Simulation summary

compound, system, method, remark, result
"Si2H6 adsorbed on Ru(0001), with a full layer of H in fcc hollows", "coverage 0.99 per nm², intact", rev-vdW-DF2, not checked against measurements, adsorption energy (negative if bound) -0.29 eV
BH2OC(CH3)(CHC(CH3)(O)) on Ir(111), -, rev-vdW-DF2, "this method missed its lab check; some starts fell apart, so it may be short-lived", "adsorption energy (negative if bound) -2.07 eV; formation energy (against BH3(g), H2O(g), CH4(g) and H2(g)) 1.49 eV"
RuCp2 adsorbed on bare α-MoO3(010), "coverage 0.77 per nm², intact", r2SCAN+rVV10, "not checked against measurements; the gap nearly closes, so it's sensitive to the cell and method", adsorption energy (negative if bound) -0.83 eV
CF3COOH adsorbed on amorphous HfO2 with 6.7 OH per nm², "coverage 0.84 per nm², intact", r2SCAN+rVV10, "not checked against measurements; one small patch, and a learned potential made the glass; at best metastable, as a reacted form is lower in r2SCAN+rVV10; a bond of the surface opens", adsorption energy (negative if bound) -1.33 eV
H2O/In0.5Ga0.5As(110) adsorption system with a bare substrate, "coverage 0.69 per nm², intact", r2SCAN+rVV10, this method missed its lab check; the alloy is an ordered stand-in, adsorption energy (negative if bound) -0.92 eV
WF6 adsorbed on bare β-Mo2N(001), "coverage 0.69 per nm², intact", r2SCAN+rVV10, "this method missed its lab check; the surface is metastable, as it has a lower form", adsorption energy (negative if bound) -3.41 eV
"Si(100)-(2×1) with one Br on each dimer atom, with adsorbed AlMe3", "coverage 0.85 per nm², intact", rev-vdW-DF2//r2SCAN+rVV10, "not checked against measurements; counts from the monomer, though the vapour can be largely dimers; at best metastable, as a reacted form is lower in r2SCAN+rVV10", adsorption energy (negative if bound) -0.38 eV
"Al2Me6 adsorbed on hydroxylated α-Al2O3(0001), with 15.3 bridging OH per nm²", "coverage 0.73 per nm², intact", HSE06-D3//r2SCAN+rVV10, "not checked against measurements; partly dissociated, with a bond stretched by over 18%", adsorption energy (negative if bound) -1.56 eV